Computed values

DFT (LDA) gives a CuAl4(0 1 0) slab [#71] (slab thickness = 7.7 Å) a work function Φ of 4.55 eV.